Simulation summary

compound & space group & case & functional & remark & result \\
\hline
amorphous In-Ga mixed oxide with a molar In-to-Ga ratio of 3:1 & - & In atom (bonded to 5 O; to 6 O without the defect; 2.76 Å from the defect) at interstitial H (charge +1; as a hydroxyl; nearest metals In at 2.7 Å, In at 2.7 Å, In at 2.8 Å, In at 2.9 Å and In at 3.0 Å) & LAK on r2SCAN geometries & such values missed their lab check, which had only other elements; a learned potential made the glass; includes a lasting rearrangement of the glass; the sign means little, as η is near 1 & C_Q (e²qQ/h) of ¹¹⁵In 227 MHz \\
the aqueous oxidation of the Si-Si bond of SiH-Si at a corner of a ten-atom cage cut from silicon and capped with H, as on a (111) face (a cluster model of silicon) by H2O2 with F⁻ & - & 3 further explicit waters, etchant at 1 mol/L, its parts already together, multistep oxidation & PBE0-D3(BJ)/SMD//B3LYP-D4 & this method missed its lab check & Δ‡G at 25 °C (greatest increase from the reactants or any preceding local minimum) 94.5 kJ mol⁻¹; decadic logarithm of the Eyring–Polanyi rate per bond in s⁻¹ at 25 °C with the pre-formed etchant complex at 1 mol dm⁻³ -3.8 \\
gas-phase dissociation YCl3(PMe3) → YCl2(PMe3) + Cl & - & - & ωB97M-V//ωB97X-D3(BJ) & not checked against measurements & bond dissociation energy at 0 K 5.83 eV \\
OH-terminated α-cristobalite SiO$_{2}$(101) with 4.9 single Si-OH groups per nm² & - & band of the Zr-O stretch of OH bonded to Zr (one mode per cell) at the reacting site after the step Zr-O-H* + Hf(NMe2)4 → Zr-O-Hf(NMe2)3* + HNMe2 (earlier: ZrCl4 binds at O-H and loses Cl as HCl, then H2O replaces the grafted group's Cl with OH, releasing HCl (three times)), simulation cell of 1.6 nm² & r2SCAN+rVV10 & not checked against measurements; the product may have lower forms; less sure, as it couples to atoms that were held & IR intensity per cell with the field normal to the surface 1.0 km/mol \\
CaF2 & Fm-3m & vacancy of F, net spin 0 μB at charge +1 and 1 μB at charge 0 & DD-r2SCAN & - & donor level (0/+1) above E$_{v}$ 9.92 eV; donor level (0/+1) below E$_{c}$ 2.84 eV \\
2H-MoTe2 (P63/mmc) with F on 6.25% of the Te sites (1.6×10²¹ cm⁻³) & - & bulk layered crystal, periodic array of neutral dopants, at the undoped r2SCAN+rVV10 lattice, site symmetry 3m, no spin-orbit coupling & HSE06 on r2SCAN+rVV10 geometries & not checked against measurements; another form is close in energy, and other methods may prefer it & magnetic moment per impurity atom 1 μB; atom-resolved magnetic moment M(F) 0.00 μB; mag. moment on the atoms bonded to F 0.89 μB \\
a-In–Ga–Zn–O with cation ratio In:Ga:Zn = 1:4:1 & - & O atom (of a hydroxyl; neighbours Ga at 2.03 Å (which has 5 O), In at 2.22 Å (6 O), In at 2.23 Å (5 O); H at 0.963 Å; 0.96 Å from the defect) at interstitial H (charge +1; as a hydroxyl; nearest metals Zn at 2.4 Å, Ga at 2.5 Å, Ga at 2.5 Å, In at 2.7 Å and In at 2.8 Å) & r2SCAN ΔSCF & a learned potential made the glass; without the cell's charged background, about 0.2 eV higher per unit of positive charge & O 1s XPS binding energy shift vs. the mean over O atoms in the defect-free film 1.66 eV \\
ordered Hf$_{0.5}$Zr$_{0.5}$O$_{2}$ & Pc, #7 & substitutional S on the O site (S$_{\mathrm{O}}$), polar orthorhombic phase, Hf and Zr in alternate (001) planes, charge -1, spin 1/2, on the O site with 1 Hf and 2 Zr at a mean 2.11 Å, about C1 symmetry, nucleus: Zr with 7 O at 2.01 to 2.34 Å, 3.83 Å from the atom with the most spin & r2SCAN on HSE06 geometries & not checked against measurements & e²qQ/h (⁹¹Zr) 31.8 MHz \\
conversion of adsorbed Rh(acac)3 into adsorbed Rh(CH$_{3}$C(O)CHC(CH$_{2}$)O)(acac)2 plus adsorbed H on Rh(211) covered beforehand with 0.6 CH$_{3}$ per nm² & - & 1.78 nm² cell, acac: acetylacetonate & harmonic transition-state theory on r2SCAN+rVV10//rev-vdW-DF2 & the same calculation in rev-vdW-DF2 missed its lab check on clean surfaces' barriers; any barrier to entering the layer is left out; the slab's lower magnetic state isn't used; may be too fast, as any rise to the separated fragments isn't counted & log10 of the reactive sticking coefficient at 300 °C, neglecting site blocking by the layer 0.0 \\
beta-Ga2O3 & C2/m & Mg on Ga's site next to Si on Ga's site, charge +1, spin 1/2, on the Ga site with 4 O at a mean 1.84 Å and the Ga site with 6 O at a mean 2.00 Å, about C1 symmetry, nucleus: Ga with 4 O at 1.83 to 1.87 Å, 4.36 Å from the atom with the most spin & r2SCAN on HSE06 geometries & the isotropic part lacks core polarization; in a test radical the isotropic part was over 25% off the all-electron value & A$_{iso}$(⁶⁹Ga) -10.8 MHz; anisotropic part (A∥ − a$_{iso}$)/2 of the ⁶⁹Ga hyperfine interaction 1.45 MHz \\
dissociation of adsorbed N$_{2}$H$_{4}$ into 2 NH$_{2}$* on Ru(10$\bar{1}$5) precovered with 1.8 EtCp nm⁻² & - & A = 1.69 nm² & rev-vdW-DF2 & this method missed its lab check on clean surfaces' barriers; any barrier to entering the layer is left out & E$_{TS}$ relative to the gas-phase reactant -1.27 eV \\
4H-CSi & - & substitutional Pt on the Si site (Pt$_{\mathrm{Si}}$), 4H polytype, charge -2, spin 1, on the hexagonal site of Si, about C3v symmetry, nucleus: C with 4 Si at 1.87 to 1.91 Å, 4.8 Å from the atom with the most spin, mean of 3 alike & PBEsol on HSE06 geometries & the ground state is unsure; a mean over unlike nuclei or directions & ¹³C Fermi contact term a 2.57 MHz; ¹³C anisotropic hyperfine parameter b (A∥ = a + 2b) 0.56 MHz; atomic spin population (Voronoi partitioning) 0.010 electrons \\
am-In$_{2}$O$_{3}$ & - & In atom (bonded to 5 O; 3.35 Å from the defect) at interstitial H (charge -1; as H on metal; nearest metals In at 1.9 Å, In at 2.0 Å, In at 2.8 Å, In at 3.3 Å and In at 3.6 Å) & r²SCAN & not checked against measurements; a learned potential made the glass; usually not the lowest form at this charge; without the cell's charged background, about 0.2 eV higher per unit of positive charge; with the core hole its sign may differ & In 1s BE shift (initial state only) vs. mean In BE of the defect-free film -0.23 eV; initial-state ΔBE(In 1s) vs. the same atom without the defect 0.01 eV \\
AlH3(N(CH3)3) adsorbed on Al-terminated Al3Ti(110) precovered with 15.0 F per nm² & - & A = 1.4 nm² & r2SCAN+rVV10//rev-vdW-DF2 & the same calculation in rev-vdW-DF2 missed its lab check on clean surfaces; the surface itself rearranges; the layer rearranges into a lower form than its reference; an adsorbed state may be short-lived; it may split as it lands; may include a further rebuilding of the surface; it binds differently on the clean surface & adsorption energy difference from the bare surface (positive if weaker) 0.91 eV \\
Sn(CH$_{3}$)$_{4}$ + Zn(C$_{2}$H$_{5}$)$_{2}$ → Sn(C$_{2}$H$_{5}$)(CH$_{3}$)$_{3}$ + Zn(C$_{2}$H$_{5}$)(CH$_{3}$) (gas-phase ligand exchange) & - & - & transition-state theory with Eckart tunneling on ωB97M-V//ωB97X-D3(BJ) & not checked against measurements & log₁₀ of the rate coefficient in cm³ molecule⁻¹ s⁻¹ at 100 °C in the high-pressure limit -34.2; log₁₀ of the rate coefficient in cm³ molecule⁻¹ s⁻¹ at 200 °C in the high-pressure limit -30.2; log₁₀ of the rate coefficient in cm³ molecule⁻¹ s⁻¹ at 300 °C in the high-pressure limit -27.6; log₁₀ of the rate coefficient in cm³ molecule⁻¹ s⁻¹ at 400 °C in the high-pressure limit -25.7 \\
VSi2 & P6222 & antisite disorder, long-range order parameter 0.50, where 1 is ordered and 0 random, begun with parallel moments & GGA-PBEsol & the lattice partly rebuilt itself on relaxing; a cell changed shape, which a film might not allow & site-averaged absolute magnetic moment 0.00 μB; largest local magnetic moment magnitude 0.21 μB \\
RhCl(CO)$_{2}$···GeH$_{3}$ pre-reaction complex for gas-phase abstraction leading to Rh(CO)$_{2}$ + GeH$_{3}$Cl & - & in the doublet electronic state & ωB97X-D3(BJ) & - & ΔS(298 K, 1 bar) relative to separated reactants -142.1 J/(mol K); Rh–Ge distance for the extra bond between the two reactants 2.40 angstrom; Rh–Ge Mayer BO (additional inter-reactant bond) 0.86; Hirshfeld charge of the first reactant fragment -0.02 e; total spin population on the atoms of the first reactant 0.93 \\
ZrO$_{2}$ (polar orthorhombic Pca2₁) doped with Na on 6.25% of the cation sublattice and charge-balanced by vacancies on 4.69% of O sites & - & stress-free, one Zr$_{30}$Na$_{2}$O$_{61}$ SQS, monodomain, 1 = long axis, 3 = polarization direction with fluorite as the nonpolar reference & r2SCAN+rVV10 & - & clamped-ion contribution to the piezoelectric constant e33 0.52 C m⁻²; ion-relaxation contribution to e33 -1.32 C m⁻²; clamped-ion elastic constant C33 403 GPa \\
Re & P63/mmc & cleavage on the (10-10) plane, cut between atomic planes 1.59 Å apart & r²SCAN & not checked against measurements; in r2SCAN the structure is unstable, or nearly so, even before it's strained & relaxed W$_{sep}$ (1×1 cell, total for the two surfaces) 6.25 J/m^2; sum of the unrelaxed surface energies of the two cleavage faces (γ$_{1}$ + γ$_{2}$) 6.52 J/m^2; maximum traction under rigid separation 42.0 GPa; opening displacement at peak traction 0.45 angstrom; rigid decohesion energy per bond crossing the cleavage plane 0.83 eV \\
MoO$_{2}$Cl$_{2}$ adsorbed on GaN(10$\bar{1}$0) carrying a single OH on every top-layer Ga and a single H on every top-layer N & - & adsorbed without dissociation, 1.01/nm² & r2SCAN+rVV10 & not checked against measurements & adsorption energy, negative when adsorption is favourable -1.67 eV \\
Cl-Si(100) surface (2×1, 1 Cl on each dimer atom) & - & etch step (*Si)2(*SiCl)CCl + HCl(g) → (*Si)2CHCl + *SiCl2 (HCl breaking the C-Si dimer bond; C in place of the reacting Si atom), in-plane cell area of 1.18 nm² & r2SCAN+rVV10 & this method missed its lab check on barriers; a lower path may exist & E$_{a}$ (from the adsorbed state) 1.78 eV; saddle-point energy relative to the separated-reactant asymptote 1.62 eV; reverse barrier 3.03 eV; overall forward barrier (maximum energy rise between any two states in reaction order) 1.78 eV \\
the reactant complex of the gas-phase ligand exchange Pt(acac)2 + AlI3 → Pt(acac)I + Al(acac)I2 & - & singlet; acac: acetylacetonate & PW6B95-D3(BJ)//ωB97X-D3(BJ) & not checked against measurements & relative enthalpy ΔH at 298 K (isolated reactants taken as zero) -114.1 kJ mol⁻¹ \\
AlN$_{2}$Ti & I4$_{1}$/amd, #141 & bound S–vacancy pair, with the vacancy on the Ti site,, S incorporated from H$_{2}$S (releasing H$_{2}$), 2 N neighbours, one Al_Ti antisite, including vacancy formation, removed Ti referred to elemental Ti & PBEsol on rescaled r2SCAN geometries & not checked against measurements & energy of solution ΔE$_{sol}$ (ZPE not included) 7.38 eV; impurity solution energy after r2SCAN zero-point correction 7.33 eV \\
reaction Ir(EtCp)(cod)* → Ir(cyclo[C(CHCH3)CHCHCHCH])(cod)* + H* on Ir(211) precovered with 7.7 NH per nm² & - & 1.82 nm² cell, cod: 1,5-cyclooctadiene & harmonic transition-state theory on optB88-vdW//rev-vdW-DF2 & the same calculation in rev-vdW-DF2 missed its lab check on clean surfaces' barriers; an adsorbed state may be short-lived; may be too fast, as any rise to the separated fragments isn't counted & log10 of the forward rate constant in s⁻¹ at 200 °C -1.6; log10 of the forward rate constant in s⁻¹ at 300 °C 1.0; log10 of the forward rate constant in s⁻¹ at 400 °C 2.8 \\